Q: What does r²SCAN give for tetragonal Ba2Sr3Ni2Sc4Si2O10 in #139?
A: The volume per atom is 15.4 Å³ per atom.

Task: estimate the r²SCAN result for HfCr2 in Fd-3m.
Answer: volume per atom 15.6 Å³ per atom

Q: What does r²SCAN give for orthorhombic Na4Cu2SbP in #38?
A: The volume per atom is 21.9 Å³ per atom.

Q: What does r2SCAN+rVV10 give for orthorhombic Bi2ZnV2O9 in #36?
A: The volume per atom is 12.6 Å³ per atom.

Task: estimate the r²SCAN result for tetragonal Zr8Zn24H in #123.
Answer: volume per atom 16.0 Å³ per atom

Q: What does r²SCAN give for trigonal Ta10Ge6Si in #162?
A: The volume per atom is 16.3 Å³ per atom.

Task: estimate the r2SCAN+U+rVV10 result for cubic Al2Mo3O12 (aluminum molybdate) in #230.
Answer: volume per atom 13.8 Å³ per atom

Task: estimate the r2SCAN+U result for monoclinic Ca2Nd2FeNb3O14 in #13.
Answer: volume per atom 12.9 Å³ per atom